Computed values

We ran HSE06 on the point defect Cu_Ti in tetragonal strontium titanium trioxide (I4/mcm) (charge -2, spin 1/2, about C1 symmetry, nucleus: O with 1 Ti at 1.82 Å, 1 Cu at 2.06 Å and 4 Sr at 2.56 to 2.91 Å, 2.06 Å from the atom with the most spin) (remark: some of the distortion may be the host's own) and found that its p contribution to the site's PAW-sphere spin magnetisation is 0.022 electrons. We ran B2GP-PLYP-D3(BJ)//ωB97X-D3(BJ) on the gas-phase dissociative ionization e⁻ + SiMe3Et → SiMe3 + C2H5⁺ + 2 e⁻ (remark: not checked against measurements) and found that its Eth (thermochemical, 0 K) is 11.77 eV. When lanthanum-doped Hf0.5Zr0.5O2 in the polar Pca2_1 phase, La on 6.25% of cation sites with compensating V_O on 1.56% of O sites (Hf15Zr15La2O63 SQS (one configuration), (001) film strained biaxially by +1%, collective polarization reversal, o-t-o path) is calculated with PBEsol (remark: not checked against measurements; the tetragonal structure is no minimum here, so the path may pass by others), the switching barrier Eb is 57.5 meV per formula unit, the end-point energy difference of the switching path (final minus initial) at fixed dopant arrangement is 35.5 meV per formula unit and the half of the polarisation reversal 2P_s along the c-axis is 44.2 μC/cm2. When the reaction Ni(iPr-dad)2* → Ni(CH3CH(CH3)NCHCHNC(CH3)CH3)(iPr-dad)* + H* on Al/Ni-terminated NiAl(110) (iPr-dad: 1,4-diisopropyl-1,4-diazabutadiene) is calculated with RPBE//rev-vdW-DF2 (remark: this method puts whole depositions too far uphill), the reaction energy E_rxn, non-interacting separate adsorbates is 0.75 eV. When the gas-phase dissociation InMe2(hfac) → InMe(hfac) + CH3 (hfac: hexafluoroacetylacetonato) is calculated with r2SCAN-D4//ωB97X-D3(BJ) (remark: not checked against measurements), the bond cleavage energy at 0 K is 2.53 eV. We ran optB88-vdW//rev-vdW-DF2 on CH2CHCHC* → CHCHCHC* + H* on N/Ti-terminated TiN(100) (remark: the same calculation in rev-vdW-DF2 missed its lab check) and found that its forward barrier Ea,fwd, referenced to the adsorbed reactant is 1.32 eV. We ran ωB97M-V without VV10//ωB97X-D3(BJ) on gaseous AlBr3(C2H4) (name: tribromo(ethylene)aluminium) and found that its electric dipole moment is 4.07 D. We ran ωB97M-V with measured sublimation enthalpies and rev-vdW-DF2's formation energy of the solid on the reaction NbCl5(g) + 11/2 SiHCl3(g) + H2(g) → NbSi2(s) + 7/2 SiCl4(g) + 15/2 HCl(g) (remark: this method missed its lab check) and found that its reaction enthalpy at 298 K is 2.41 eV. When the aqueous conversion of [La(H2O)9]³⁺ (tricapped trigonal prismatic, singlet) to [La(H2O)10]³⁺ (bicapped square antiprismatic, singlet) (balanced by liquid water) is calculated with PBE0-D3(BJ)/SMD//B3LYP-D4 with no outer waters (remark: not checked against measurements), the standard Gibbs free energy change at 25 °C is 30.6 kJ/mol. We ran transition-state theory with Eckart tunneling on ωB97M-V//ωB97X-D3(BJ) on the gas-phase protolysis Pt(MeCp)(CH3)3 + HCOOH → Pt(HCOO)(CH3)3 + MeCpH (MeCpH: 1-methylcyclopentadiene) (remark: this method missed its lab check on rates) and found that its log10 of the per-collision reaction probability at 100 °C in the high-pressure limit is -16.5, its log10 of the per-collision reaction probability at 200 °C in the high-pressure limit is -14.4, its log10 of the per-collision reaction probability at 300 °C in the high-pressure limit is -13.0 and its log10 of the per-collision reaction probability at 400 °C in the high-pressure limit is -12.0. When a single gas-phase pair of neutral Mn and Hg atoms (unrestricted formalism, lowest electronic state obtained) is calculated with scalar-relativistic r2SCAN, the expectation value of the S² operator with the atoms 0.3 Å apart is 0.75, the expectation value of the S² operator with the atoms 0.35 Å apart is 0.75, the expectation value of the S² operator with the atoms 0.4 Å apart is 0.76, the expectation value of the S² operator with the atoms 0.45 Å apart is 0.76, the expectation value of the S² operator with the atoms 0.5 Å apart is 0.76 and the expectation value of the S² operator with the atoms 0.6 Å apart is 3.76. When [In(H2O)6]³⁺ + H2PO2⁻ ⇌ [In(H2PO2)(H2O)5]²⁺ + H2O in water (ligand, in any protonation state: hypophosphite) is calculated with PBE0-D3(BJ)/SMD//B3LYP-D4 with no outer waters (remark: the same calculation in ωB97M-V/SMD missed its lab check; the method's mean absolute error on like measurements is 8.8 log units), the log10 of the stability constant at 25 °C is 11.8. We ran HSE06 on r2SCAN geometries on an O atom (neighbours Zn at 2.03 Å (which has 4 O), Zn at 2.05 Å (4 O), In at 2.16 Å (5 O), In at 2.26 Å (5 O); 2.39 Å from the defect) at interstitial H (charge 0; as H on metal; nearest metals Zn at 1.7 Å, Zn at 1.8 Å, In at 3.0 Å, Zn at 3.1 Å and Ga at 3.5 Å) in amorphous InGaZnO4 of low density (5.24 g/cm³) (remark: a learned potential made the glass; the structure isn't a minimum in HSE06; this form is never the stable one in HSE06) and found that its isotropic component of the ¹⁷O hyperfine tensor is -37.9 MHz, its ¹⁷O hyperfine principal value (smallest in magnitude) is -14.5 MHz, its intermediate-magnitude principal value of the ¹⁷O hyperfine tensor is -14.8 MHz and its ¹⁷O hyperfine coupling Azz (largest-magnitude principal value) is -84.4 MHz. We ran r2SCAN ΔSCF on the Al_Hf–H_i center in monoclinic hafnium(IV) oxide (charge 0, atom: O with 3 Hf at 2.05 to 2.11 Å, 2.9 Å from the defect) (remark: such values missed their lab check) and found that its O 1s core-level shift relative to the same site in the perfect crystal is -0.64 eV, its O 1s BE shift referenced to the mean over O sites in the pristine host is -0.39 eV, its initial-state component of the oxygen 1s XPS chemical shift, referenced to the same crystallographic site in the defect-free host is -0.67 eV and its final-state contribution to the O 1s core-level shift relative to the same site in the perfect crystal is 0.03 eV. We ran r²SCAN on a single interstitial Sr atom in a-Si3N4 (q = +2, ensemble mean over amorphous models, lowest-energy site in each) (remark: this method missed its lab check; a learned potential made the glass; the guest binds to a flaw of the glass in some cells) and found that its nearest-neighbour distance from Sr is 2.45 angstrom. We ran r2SCAN+rVV10 on S-site F in free-standing 2H-WS2 single layer (remark: not checked against measurements) and found that its neutral formation energy from F2 gas and α-S is -0.24 eV.